ZrNbVN3 (Imm2); DFT-PBEsol; first-shell N bond distance (max.): 2.251 Å